Calculated properties

The reaction Si-H* + TiBr4 → Si-TiBr3* + HBr on 2×1-reconstructed Si(100) with both atoms of each dimer terminated by one H apiece (lateral cell area: 1.18 nm²) was studied in r2SCAN+rVV10, where its length of the new Ti-Si bond in the product equals 2.53 Å.